First-principles data

LDA predicts that a (100) slab of V₄NiGa in #65 (7.8 Å thick) (remark: doubtful: it includes the strain energy of another functional's geometry) has a surface energy σ of 2.7 J m-2.
HSE06 predicts that a (100) slab of ordered Sn₀.₈Ge₀.₂Se in #79 (13.9 Å thick) (remark: doubtful: it includes the strain energy of another functional's geometry) has a surface energy σ of 0.2 J m-2.
LDA predicts that a (110) slab of HgGeSe in #31 (6.6 Å thick) (remark: doubtful: it includes the strain energy of another functional's geometry) has a surface energy σ of 0.3 J m-2.
r²SCAN predicts that a (110) slab of RhAuCu₂ in #123 (3.9 Å thick) has a surface energy σ of 1.7 J m-2.
HISS gives a (112̄0) slab of Ru₂NiCu₅ in #156 (5.1 Å thick) (remark: doubtful: it includes the strain energy of another functional's geometry) a surface energy σ of 2.0 J m-2.
SevenNet-l3i5 (machine-learned potential) predicts that a (101) slab of Rb₂TeO₂F₄ in #87 (20.4 Å thick) has a surface energy σ of 0.1 J m-2.
CHGNet 0.3.0 (machine-learned potential) predicts that a (112̄0) slab of MgSnCoF₆ in #149 (8.0 Å thick) has a surface energy σ of 0.3 J m-2.
LDA predicts that a (001) slab of Fe₂PdNi₆ in #12 (21.4 Å thick) (remark: doubtful: it includes the strain energy of another functional's geometry) has a surface energy σ of 3.4 J m-2.